Task: estimate the r²SCAN ΔSCF result for a Zn atom (neighbours O at 2.02, 2.04, 2.10 and 2.11 Å; H at 1.76 Å; nearest metal Zn at 2.77 Å; 1.76 Å from the defect) at interstitial H (charge -1; as H on metal; nearest metals Zn at 1.8 Å, In at 2.0 Å, Zn at 2.1 Å, Ga at 3.1 Å and Ga at 3.4 Å) in a-InGaZnO4 obtained at a quenching rate of 3 K ps⁻¹ (remark: not checked against measurements; a learned potential made the glass; usually not the lowest form at this charge; includes a lasting rearrangement of the glass; without the cell's charged background, about 0.2 eV higher per unit of positive charge).
Answer: ΔBE(Zn 2p) relative to the Zn mean in the defect-free film -0.02 eV